Computed values

Si vacancy with added 4 H near the interface of Si$_{3}$N$_{4}$ on Si(001), 3.8 angstroms inside the silicon from interface 1; r2SCAN meta-GGA (remark: one site in one model; includes a wider rearrangement of the stack; not checked against measurements); total energy gain from adding 4 free H atoms, charge state +2 throughout 11.36 eV